Calculated properties

1. HfZrO4 [Pc], Si on Hf's site next to W on Hf's site, polar orthorhombic phase, Hf and Zr in alternate (001) planes, charge 0, spin 1, about C1 symmetry, nucleus: Zr with 7 O at 2.06 to 2.26 Å, 3.35 Å from the atom with the most spin: r²SCAN on HSE06 geometries local spin population from Voronoi analysis 0.011 electrons
2. 4H-SiC [P6₃mc, no. 186], tantalum at an interstitial site, 4H polytype, charge +2, spin 1/2, about Cs symmetry, nucleus: Si with 4 C at 1.84 to 2.01 Å and 1 Ta at 2.51 Å, 2.51 Å from the atom with the most spin, mean of 2 alike: DFT-HSE06 local spin population from Voronoi analysis 0.034 electrons, net s-electron spin within the atom's projector augmented-wave sphere -0.002 electrons, p-orbital spin population in the atom's PAW sphere -0.001 electrons, d-projected spin magnetization within the atom's PAW sphere 0.014 electrons
3. hexagonal La₂O₃, manganese incorporated on the lanthanum sublattice, charge -1, spin 5/2, about C3v symmetry, nucleus: La with 7 O at 2.35 to 2.81 Å, 5.52 Å from the atom with the most spin: DFT-HSE06 local spin population from Voronoi analysis 0.002 electrons
4. diamond cubic Si [Fd-3m], Ga on Si's site next to Pt on Si's site, charge 0, spin 1/2, about Cs symmetry, nucleus: Ga with 3 Si at 2.39 to 2.41 Å and 1 Pt at 2.50 Å, part of the defect, 2.5 Å from the atom with the most spin: PBEsol on HSE06 geometries local spin population from Voronoi analysis 0.019 electrons